Computed values

Zn ad-cluster of 3 atoms on W(110), most stable three-dimensional or standing geometry | r2SCAN+rVV10 | minimum intra-cluster Zn-Zn bond length: 2.44 Å | shortest bond length to surface W: 2.60 Å | total Bader charge of the cluster: -0.10 e | Hirshfeld-partitioned net spin moment on the supported cluster: 0.0 Bohr magnetons | cluster adhesion energy referenced to the unrelaxed gas-phase cluster in its supported shape (positive means bound): 4.75 eV
Zn3 cluster adsorbed on the clean (-111) surface of monoclinic HfO2, energetically preferred flat adsorption geometry | r2SCAN+rVV10 | minimum intra-cluster Zn-Zn bond length: 2.42 Å | shortest bond length to surface O: 1.95 Å | total Bader charge of the cluster: 0.33 e | Hirshfeld-partitioned net spin moment on the supported cluster: 0.0 Bohr magnetons | cluster adhesion energy referenced to the unrelaxed gas-phase cluster in its supported shape (positive means bound): 2.28 eV
6-atom Zn cluster on the bare AlN(10-10) surface, energetically preferred flat adsorption geometry | r2SCAN+rVV10 | minimum intra-cluster Zn-Zn bond length: 2.37 Å | shortest bond length to surface N: 2.01 Å | total Bader charge of the cluster: 0.15 e | Hirshfeld-partitioned net spin moment on the supported cluster: 0.0 Bohr magnetons | cluster adhesion energy referenced to the unrelaxed gas-phase cluster in its supported shape (positive means bound): 6.85 eV
Zn_6 cluster on the clean α-Al2O3(0001) surface, most stable three-dimensional or standing geometry | r2SCAN+rVV10 | minimum intra-cluster Zn-Zn bond length: 2.43 Å | shortest bond length to surface O: 2.10 Å | total Bader charge of the cluster: 0.34 e | Hirshfeld-partitioned net spin moment on the supported cluster: 0.0 Bohr magnetons | cluster adhesion energy referenced to the unrelaxed gas-phase cluster in its supported shape (positive means bound): 4.66 eV